Computed values

Formula, Symmetry, Case, Theory, Remark, Result
Au2Te2S, C2/m, -, DFT-PBEsol, -, mean atomic volume 25.8 Å3/atom
Ba2Ni2In, R-3m, under 1 GPa pressure, PET-OMat-S (machine-learned potential), -, mean atomic volume 31.7 Å3/atom
magnesium selenate (MgSeO4), I-4, biaxially strained by +1.5% in the (001) plane, DFT-PBEsol, -, lowest q = 0 optical phonon frequency ν_opt (minus sign if imaginary) 93.65 cm^-1; mean clamped-ion dielectric constant 2.190; long-wavelength index of refraction (isotropic average) 1.480; birefringence (ne − no) 0.001
GaBi3SeTe5, Pm, -, rVV10, -, lowest q = 0 optical phonon frequency ν_opt (minus sign if imaginary) -32.23 cm^-1
SbAl2B2As5, R3m, -, hybrid DFT (HSE06), -, density of states N(E) averaged over approximately EF ± 0.2 eV 0.326 states/eV per atom
TiNbCN, Pmm2, -, DFT (r2SCAN), -, "density of states N(E) averaged over approximately EF ± 0.2 eV 0.649 states/eV per atom; mean carrier speed at the Fermi energy 2.772 10⁵ m/s; Drude ħω_p (rms average over x, y and z) 3.805 eV; direction-averaged ρλ 11.42 10⁻¹⁶ Ω m²"
Zr4Ta4Ag3Au, I4mm, -, PET-OMAD-S (machine-learned potential), -, mean atomic volume 18.6 Å3/atom
BaPb2F6, Immm, under 5 GPa pressure, DFT-PBEsol, -, lowest q = 0 optical phonon frequency ν_opt (minus sign if imaginary) 60.12 cm^-1; mean clamped-ion dielectric constant 3.116; long-wavelength index of refraction (isotropic average) 1.765
NbAuAl2, P4/mmm, -, DFT (LDA), -, mean atomic volume 15.8 Å3/atom
Heusler NbRu2Al, -, -, DFT (r2SCAN), -, formation enthalpy -0.75 eV/atom
Ti7TaC4, R3m, -, GFN1-xTB (tight binding), -, lowest q = 0 optical phonon frequency ν_opt (minus sign if imaginary) 149.0 cm^-1
TiSnPt2Se8, P2/m, -, r2SCAN+rVV10, without LO-TO splitting, top zone-centre optical mode 243 cm^-1
Ga3NP2, Imm2, biaxially strained by -0.8% in the (001) plane, MACE-MPA-0+D3(BJ) (machine-learned potential), -, mean atomic volume 16.7 Å3/atom
Mo2P3, P-6m2, -, r2SCAN+SOC, -, density of states N(E) averaged over approximately EF ± 0.2 eV 0.198 states/eV per atom
CoPdSi, F-43m, -, DFT (r2SCAN), -, formation enthalpy -0.32 eV/atom
BaSr2Y4O9, R3, -, DFT-PBEsol, -, mean clamped-ion dielectric constant 4.069; long-wavelength index of refraction (isotropic average) 2.017; birefringence (ne − no) 0.016
V2RhSi2, P4/mbm, -, DFT-PBEsol, without LO-TO splitting, top zone-centre optical mode 498 cm^-1
ZrVW4, F-43m, -, HISS, -, density of states N(E) averaged over approximately EF ± 0.2 eV 0.390 states/eV per atom
Pb3Ge2SeTe4, R3m, -, r2SCAN0, -, "calculated direct gap Eg,dir 1.486 eV"
CMo2, P-3m1, -, hybrid DFT (HSE06), -, lowest q = 0 optical phonon frequency ν_opt (minus sign if imaginary) 206.3 cm^-1
Pr2Ti2O5S2, I4/mmm, -, hybrid DFT (HSE06), -, largest single-site spin moment (m_max) 1.924 μ_B
RbNiSe2, I-4m2, -, AM05, -, mean atomic volume 25.2 Å3/atom
CdSnAsSb, R3m, -, DFT-PBEsol, -, formation enthalpy -0.02 eV/atom
Ga3Al2P2Sb3, R3m, -0.5% biaxial strain in the (0001) plane, DFT (r2SCAN), -, lowest q = 0 optical phonon frequency ν_opt (minus sign if imaginary) 37.99 cm^-1